crystal  symmetry  system  experiment  functional  remark  result
orthorhombic Au4FBr3  Cmm2  substitutional Pt impurity at the Au site (next to 2 Br), 1 in every 16 substituted  -  TPSSh  -  theoretical widest gap near the Fermi level 0.726 eV; largest spin moment on one atom 0.348 μB
tetragonal CsRbCa2As2  P4mm  -  -  r²SCAN+rVV10  -  hole mass (harmonic mean over directions) 0.926 m_e; median energy of the optical transitions 4.206 eV
hexagonal LaAu2In  P63/mmc  (11-20) surface plane, 12.0 Å thick  -  r²SCAN+D4+SOC  -  work function 3.75 eV
HfTa2NbN4  P3m1  -  -  r2SCAN  -  lattice constant a 2.992 Å; lattice constant c 11.17 Å
MgSc6Cu5  Cmmm  -  -  r²SCAN+D3(BJ)  -  density of states within about 0.4 eV of the Fermi level 0.739 states/eV per atom
YbGa  Pm-3m  (110) surface, 12.4 Å film  -  HSE06  4f levels left out  theoretical band gap 0.00 eV
monoclinic ReOF2  C2/m  isolated sheet, 1-layer-thick film  -  rVV10  -  density of states within about 0.2 eV of the Fermi level 0.233 states/eV per atom
monoclinic Ga2AlInAs2Sb2  C2/m  -  -  PBEsol  -  energy of mixing from GaAlAsSb and GaInAsSb in the P2/m structure -2.925 meV/atom
triclinic copper(II) tantalate  P-1  (100) surface plane, 7.3 Å thick  bulk CuTa2O6 (phase not stated): band gap = 2.4 eV (approximate)  HSEsol  not the ground state  theoretical band gap 3.17 eV
hexagonal silver aluminate  P63/mmc  (10-10) surface plane, 7.5 Å thick  -  r2SCAN  -  electron affinity 3.82 eV
monoclinic InGa2P3  P2  neutral antisite P on the In sublattice, 24-atom cell, chemical potentials of the pure elements  -  r2SCAN  -  formation energy 2.67 eV
tetragonal MnGaGe  P4/nmm  substitutional Re impurity at the Mn site, 1 in every 8 substituted  -  HSE12s  -  density of states within about 0.4 eV of the Fermi level 0.298 states/eV per atom; spin polarisation near the Fermi level -11.33 %; net spin moment of the cell 26.57 μB; largest spin moment on one atom 4.054 μB
HfWSi  Pnma  neutral W vacancy, 24-atom cell, from the pure elements  -  r2SCAN  -  formation energy 2.27 eV
HfZrTiNi4As3P  Pm  -  -  r2SCAN  -  density 8.097 g/cm³; mean distance to the nearest neighbour 2.420 Å; lattice constant a 6.267 Å; lattice constant b 3.709 Å; lattice constant c 7.132 Å; β of the conventional cell 91.15 °
cubic Fe15Ni  Pm-3m  neutral Fe monovacancy (site 1 of 4), 32 atoms/cell  -  PBEsol+DMFT  -  largest lasting moment of a d shell in the paramagnet 2.140 μB; largest instantaneous moment of a d shell 2.559 μB
Ag3SbF12  P-1  neutral Ag vacancy (2-fold site), 32-atom cell  -  r²SCAN+D3(BJ)  -  theoretical widest gap near the Fermi level 0.286 eV; theoretical gap between filled and empty levels 0.286 eV
monoclinic MnRhCl6  C2  -  -  MACE-MPA-0 (machine-learned potential)  doubtful: it includes the strain energy of another functional's geometry  formation energy -0.90 eV/atom
orthorhombic SrAg2GeS4  Pmn21  (110) surface plane, 10.6 Å thick  -  HSE06  -  electron affinity 3.05 eV
monoclinic Pt7Sn3  C2/m  (110) surface plane, 7.6 Å thick  -  HSE06  -  theoretical band gap 0.00 eV
monoclinic Ca7CuPt2O12  C2  -  -  r2SCAN  -  theoretical widest gap near the Fermi level 1.354 eV; theoretical gap between filled and empty levels 1.292 eV
WMoGe2  P-6m2  (11-20) surface, 9.5 Å film  -  PBEsol  -  theoretical band gap 0.00 eV
cubic Cs2LiCdF6  Fm-3m  -  -  r2SCAN  -  volume 16.3 Å³/atom
hexagonal Hf2GaC  P63/mmc  (11-20) surface plane, 8.1 Å thick  -  r2SCAN  -  density of states within about 0.2 eV of the Fermi level 0.648 states/eV per atom
tetragonal MgCoNi2C  P4/mmm  neutral antisite Co on the Ni sublattice, 30 atoms/cell  -  r2SCAN  -  density of states within about 0.4 eV of the Fermi level 0.614 states/eV per atom